formula	case	method	remark	result
clean (001) face of TiSi2 in the C54 structure	Cl atom (in Cl4Ta; bonded to Ta, and to Ti of the surface; Cl-Ta 2.43 Å, Cl-surface Ti 2.43 Å; one of 2 alike) of reacted TaCl5 (split into Cl4Ta (on Si and Ti) and Cl (on Ti)), at a coverage of 0.64/nm²	RPBE ΔSCF on r2SCAN+rVV10 geometries	not checked against measurements; the thin slab distorts; the surface is metastable, as it has a lower form; other products may be lower	ΔE_B(Cl 2p3/2) + Φ(adsorbate-free surface), relative to the average over 5 Cl bonded to Ta in gaseous TaCl5 -2.83 eV
structurally distorted (100)-oriented cubic TaN with a bare surface	Cl atom (in ClMoO2; bonded to Mo) of the adsorbed product of the step MoO2Cl2 → MoO2Cl* + Cl*, at a coverage of 0.65/nm²	r2SCAN ΔSCF on r2SCAN+rVV10 geometries	not checked against measurements; the thin slab distorts; the surface is metastable, as it has a lower form; the program warned about the relaxation's electronic state; the slab is probably too thin, so it may be 0.4 eV off; the product may have lower forms	ΔBE(Cl 2p3/2) vs. Cl bonded to Mo in MoO2Cl2(g) (adsorbate-free surface work function Φ added) -5.12 eV; Cl 2p3/2 BE shift, initial-state part (adsorbate-free surface WF added, reference: Cl bonded to Mo in gas-phase MoO2Cl2) -2.70 eV; Cl 2p3/2 BE shift due to final-state effects, referenced to Cl bound to Mo in MoO2Cl2 vapor (WF of the adsorbate-free surface added to the BE) -2.42 eV
HfO2(-111) (monoclinic, hydroxylated, 2.3 terminal OH nm⁻² + 2.3 bridging OH nm⁻²)	Cl atom (in Cl3HMoO; bonded to Mo) of the adsorbed product of the step O-MoCl4* + H2O → O-MoCl3(OH)* + HCl (earlier: MoCl5 binds at O-H and loses Cl as HCl), at a coverage of 0.76/nm²	HSE06 ΔSCF on r2SCAN+rVV10 geometries	not checked against measurements; the product may have lower forms	Cl 2p3/2 BE shift (reference: Cl attached to H in HCl vapor) -3.65 eV
Mo(110) with one threefold-site O atom per two top-layer Mo atoms (2×1 periodicity)	Cl atom (in Cl4Ta; bonded to Ta, and to 2 Mo of the surface) of reacted TaCl5 (split into Cl4Ta (on Mo and O) and Cl (on Mo)), at a coverage of 0.89/nm²	RPBE ΔSCF on r2SCAN+rVV10 geometries	not checked against measurements; other products may be lower	ΔE_B(Cl 2p3/2) + Φ(adsorbate-free surface), relative to the average over 5 Cl bonded to Ta in gaseous TaCl5 -1.97 eV
clean (010) face of orthorhombic NiSi (Pnma, shortest axis b)	Cl atom (bonded to Al, and to Ni of the surface) of intact adsorbed AlMeCl2, at a coverage of 0.89/nm²	r2SCAN ΔSCF on r2SCAN+rVV10 geometries	not checked against measurements; the thin slab distorts; the surface is metastable, as it has a lower form; at best metastable, as a reacted form is lower	core-level Cl 2p3/2 binding-energy shift (relative to Cl bonded to Al in gaseous AlMeCl2, after adding the adsorbate-free surface's work function) -2.22 eV; initial-state part of the Cl 2p3/2 shift (relative to Cl bonded to Al in gaseous AlMeCl2, after adding the adsorbate-free surface's work function) 0.43 eV; final-state (screening) part of the Cl 2p3/2 shift (relative to Cl bonded to Al in gaseous AlMeCl2, after adding the adsorbate-free surface's work function) -2.65 eV
AlN(10-10) fully covered with Al-OH and N-H groups (one OH per top Al, one H per top N)	Cl atom (bonded to Ti; one of 4 alike) of intact adsorbed TiCl4, at a coverage of 1.08/nm²	r2SCAN ΔSCF on r2SCAN+rVV10 geometries	not checked against measurements; the surface is metastable, as it has a lower form	Cl 2p3/2 BE shift (reference: Cl attached to Ti in TiCl4 vapor) -3.01 eV; Cl 2p3/2 binding-energy shift excluding final-state relaxation, relative to Cl bound to Ti in gaseous TiCl4 -1.89 eV; final-state contribution to the Cl 2p3/2 core-level shift relative to Cl bonded to Ti in gas-phase TiCl4 -1.12 eV
TiN(100) (clean surface)	Cl atom (in BCl2; bonded to B, and to Ti of the surface; one of 2 alike) of the adsorbed product of the step BCl3 → BCl2* + Cl*, at a coverage of 0.86/nm²	PBEsol ΔSCF on r2SCAN+rVV10 geometries	not checked against measurements; the product may have lower forms	ΔBE(Cl 2p3/2) vs. Cl bonded to B in BCl3(g) (adsorbate-free surface work function Φ added) -4.26 eV
pristine Al(111)	Cl atom (bonded to Si; one of 4 alike) of intact adsorbed Si2Cl6, at a coverage of 0.91/nm²	RPBE ΔSCF on r2SCAN+rVV10 geometries	not checked against measurements; partly dissociated, with a bond stretched by over 18%; at best metastable, as a reacted form is lower; a charge-transfer final state, so the main line may lie higher	ΔBE(Cl 2p3/2) vs. Cl bonded to Si in Si2Cl6(g) (adsorbate-free surface work function Φ added) -2.47 eV
clean Ge(100)-p(2×2) surface with asymmetric dimers	Cl atom (bonded to B; one of 2 alike) of intact adsorbed BCl3, at a coverage of 0.78/nm²	PBEsol ΔSCF on r2SCAN+rVV10 geometries	not checked against measurements; partly dissociated, with a bond stretched by over 18%; at best metastable, as a reacted form is lower	Cl 2p3/2 BE shift (reference: Cl attached to B in BCl3 vapor) -2.99 eV
(2×2) phase of fcc-site O on Ir(111) at 1/4 ML coverage	Cl atom (in Cl3MoO; bonded to Mo; one of 2 alike) of reacted MoOCl4 (split into Cl3MoO (on Ir and O) and Cl (on Ir)), at a coverage of 0.98/nm²	RPBE ΔSCF on r2SCAN+rVV10 geometries	not checked against measurements; other products may be lower	ΔBE(Cl 2p3/2) vs. Cl bonded to Mo in MoOCl4(g) (adsorbate-free surface work function Φ added) -2.32 eV
pristine Ru(0001)	Cl atom (bonded to Hf, and to Ru of the surface; one of 2 alike) of intact adsorbed HfCp2Cl2, at a coverage of 0.99/nm²	PBEsol ΔSCF on r2SCAN+rVV10 geometries	not checked against measurements; partly dissociated, with a bond stretched by over 18%	core-level Cl 2p3/2 binding-energy shift (relative to Cl bonded to Hf in gaseous HfCp2Cl2, after adding the adsorbate-free surface's work function) -0.27 eV